According to DFT (r2SCAN), interstitial Mn in MgO (space group Fm-3m) (in the lowest form on its migration path) (remark: a rival form or path lies close; the supercell may bias an open shell's anisotropy; not checked against measurements) has a principal value of the isotropic elastic dipole tensor, P, for q = +2 and EF = E_VBM (positive = expansive) of 28.9 eV. At the hybrid DFT (HSE06) level, Pb on Zn's site in zinc-blende ZnSe (space group F-43m) (in its lowest form at each charge) (remark: not checked against measurements) shows a principal value of the isotropic elastic dipole tensor, P, for q = +2 and EF = E_VBM (positive = expansive) of 9.6 eV. At the DD-r2SCAN level, a Re_Ga center in zinc-blende GaP (energetically preferred configuration in each charge state) (remark: not checked against measurements) shows an elastic dipole P at charge 0, with Pij = P δij (positive for expansion of the host) of -0.8 eV. At the DFT (r2SCAN) level, a Co_Zr center in rock-salt ZrN (space group Fm3̄m) (remark: not checked against measurements) shows an isotropic elastic dipole (positive for lattice expansion) of -5.6 eV. According to DFT (r2SCAN), a Tc_In center in zinc-blende InP (energetically preferred configuration in each charge state) has a principal value of the isotropic elastic dipole tensor, P, for q = +2 and EF = E_VBM (positive = expansive) of -3.3 eV. At the DFT (r2SCAN) level, a Se_As center in zinc-blende AlAs (space group F4̄3m) (energetically preferred configuration in each charge state) (remark: not checked against measurements) shows a principal value of the isotropic elastic dipole tensor, P, for q = +1 and EF = E_VBM (positive = expansive) of 0.5 eV.